amorphous SiO2 with 4.1 OH per nm², band of the bend of OH bonded to Si (mixed with the motion of the slab's own bonds; the 3rd highest in wavenumber of 3 such; one mode per cell) at the reacting site before the step O-H* + SiMe3(NMe2) → O-SiMe2(NMe2)* + CH4, 1.5 nm² cell
functional: PBEsol
remark: not checked against measurements; one small patch, and a learned potential made the glass; less sure, as it couples to atoms that were held
infrared intensity (per cell, field normal to the surface): 14 km/mol

GaAs (F-43m) with Y on 6.25% of the Ga sites (1.4×10²¹ cm⁻³), periodic array of neutral dopants, at the undoped r2SCAN lattice, no spin-orbit coupling
functional: TASK on r2SCAN geometries
remark: not checked against measurements
mean energy of the second-lowest Y d level in the conduction band (above the valence band edge): 4.99 eV
bottom of the second-lowest Y d level in the conduction band (above the valence band edge): 4.53 eV
top of the second-lowest Y d level in the conduction band (above the valence band edge): 5.42 eV
filling of the second-lowest Y d level in the conduction band: 0.0 %
share on Y of the second-lowest Y d level in the conduction band: 32 %

single Au adatom on Ti(0001) with both in-plane lattice constants reduced by 1.5%
functional: transition-state theory on r2SCAN+rVV10 with PBEsol's prefactor
remark: not checked against measurements; only a scale, as the barrier is under 3 kT
rate per path of hopping in the easiest direction (25 °C): 8.7e+10 s⁻¹
rate per path of hopping in the easiest direction (100 °C): 1.6e+11 s⁻¹
rate per path of hopping in the easiest direction (250 °C): 3e+11 s⁻¹
rate per path of hopping in the easiest direction (400 °C): 4.4e+11 s⁻¹

(100) face of bare copper, ordered monolayer of the alkyne C8H6 (R-C≡CH → RCC* + ½ H2, R = phenyl), 5.26 molecules per nm², 2 per cell
functional: r2SCAN+rVV10 on rev-vdW-DF2 geometries
remark: not checked against measurements
reaction energy per molecule (from the uncoated surface and the gas, negative if favourable): -1.60 eV
work function of the uncoated surface: 4.67 eV

SiH4(a) → SiH3(a) + H(a) on Si-terminated t-MoSi2(112) predosed to a coverage of 6.5 I atoms/nm², 1.24 nm² cell
functional: optB88-vdW//rev-vdW-DF2
remark: the same calculation in rev-vdW-DF2 missed its lab check on clean surfaces' barriers; the surface itself rearranges; the layer rearranges into a lower form than its reference; the layer has a lower arrangement that the search missed
reverse activation barrier from the separately adsorbed products: 0.82 eV

clean m-ZrO2(-111), Br atom (in Br3Si; bonded to Si; one of 2 alike) of reacted SiBr4 (split into Br3Si (on O and Zr) and Br (on Zr)), coverage 0.75 per nm²
functional: HSE06 ΔSCF on r2SCAN+rVV10 geometries
remark: not checked against measurements; other products may be lower
core-level Br 3d5/2 binding-energy shift (relative to Br bonded to Si in gaseous SiBr4): -0.75 eV

formation of NO* and N* from N2O* on the Ir(111) slab with Cp preadsorbed at a surface density of 1.9 nm⁻², 1.61 nm² cell
functional: r2SCAN+rVV10//rev-vdW-DF2
remark: the same calculation in rev-vdW-DF2 missed its lab check on clean surfaces' barriers; the layer rearranges into a lower form than its reference; the layer has a lower arrangement that the search missed; the barrier may be too high, as the path starts above the reactants' lowest state; counts from the reactant's rearranged layer; the top may be too high, as its layer is in a higher form than the reactant's
activation barrier from the adsorbed reactant: 0.81 eV

the reaction NiCp(NO)* → Ni(NO)* + (Cp)* on Ni/Si-terminated NiSi(111) precovered with 5.2 Cl per nm², 1.16 nm² cell
functional: harmonic transition-state theory on rev-vdW-DF2
remark: this method missed its lab check on clean surfaces' barriers; the saddle has no imaginary mode on a rigid slab; the surface itself rearranges; the layer rearranges into a higher form than its reference, and a lower one may exist; the search may have missed a lower arrangement of the layer; a lower path may have been missed; DFT didn't follow the whole path; may be too fast, as any rise to the separated fragments isn't counted
log10 of the reaction probability per collision from the gas (300 °C, if the layer doesn't block it): -8.2

single Rh adatom on Si(100)-(2×1):H (1 H per Si dimer atom)
functional: r2SCAN+rVV10
remark: this method missed its lab check on barriers; the adatom is metastable, as it's lower once it enters or rearranges the surface; it may sink or react before it hops; it lies within the top layers, so is no ordinary adatom
hopping diffusion barrier in the easiest direction: 0.706 eV
hopping diffusion barrier in the second easiest direction: 1.296 eV

amorphous ternary oxide containing gallium and zinc in a mole ratio of 2 to 1, O atom (bonded to 3 Ga and 1 Zn at 1.90 to 2.24 Å), defect-free, quenched sample 3
functional: LAK on r2SCAN geometries
remark: such values missed their lab check; a learned potential made the glass
quadrupole coupling C_Q of ¹⁷O: 3.49 MHz

Ni2Si (Pnma), dissolved Mo, rich limits set by the pure elements or spontaneous vacancies, ignoring other compounds
functional: optB86b-vdW on r2SCAN geometries
remark: the same calculation in r2SCAN missed its lab check
equilibrium activation energy of diffusion by Ni vacancies, from its most stable site (Ni-rich): 2.81 eV
equilibrium activation energy of diffusion by Ni vacancies, from its most stable site (Si-rich): 2.00 eV

3C-SiC(001) (2×1), H-covered apart from the site, reaction H(g) + CH3* → CH2* + H2(g) (abstraction by a radical) at a surface Si atom, a neighbouring Si bears H, 1.52 nm² cell
functional: HSE06-D3(BJ)//r2SCAN+rVV10
remark: r2SCAN+rVV10 missed its lab check on barriers; a lower path may exist; the surface has already gained unpaired spins
activation barrier (from the adsorbed state): 0.88 eV

Ag substituted for one Si atom 0.3 Å below the Si-terminated C49-TiSi2(021) surface, axes a < c < b
functional: rev-vdW-DF2
remark: this method missed its lab check on pure metals; the real surface would probably be partly covered by its own adatoms
substitution energy (Ag taken from solid Ag, Si returned to solid Si): 0.45 eV
segregation energy (from the like site 5.1 Å deep, negative if this site is favored): -0.86 eV

gas-phase dissociative electron attachment e⁻ + VO(OEt)3 → VO(OEt)2⁻ + OEt
functional: ωB97M-V//ωB97X-D3(BJ)
remark: not checked against measurements; a structure keeps a stray imaginary mode
thermochemical threshold energy at 0 K: 2.08 eV

Ru(0001) with 1 ML of H in fcc sites, Si atom (bonded to H and N, and to 3 Ru of the surface) of intact adsorbed SiH3(NEt2), coverage 0.99 per nm²
functional: PBEsol ΔSCF on r2SCAN+rVV10 geometries
remark: not checked against measurements
core-level Si 2p3/2 binding-energy shift (relative to Si bonded to 3 H and N in gaseous SiH3(NEt2), after adding the adsorbate-free surface's work function): -1.10 eV

N vacancy with added OH near the interface of Si3N4 on the polar faces of GaN, 1.4 Å into the GaN from interface 1, the Ga face, (0001), of GaN against Si3N4
functional: HSE06
remark: one site in one model; the passivant doesn't stay bonded at the defect; includes a wider rearrangement of the stack; not checked against measurements
binding energy (positive if bound) relative to a free OH radical (charge +2 before and after): 5.67 eV
binding energy (positive if bound) relative to a free OH radical (charge +1 before and after): 3.07 eV
binding energy (positive if bound) relative to a free OH radical (Fermi level at the VBM of GaN): 5.14 eV
binding energy (positive if bound) relative to a free OH radical (Fermi level at mid-gap of GaN): 4.43 eV